crystal	symmetry	functional	energy relative to the composition-weighted average of Al2S3 and Al2Se3 in their Cmc21 forms [meV atom⁻¹]
ordered Al2Se1.5S1.5	No. 8	optB88-vdW	14.62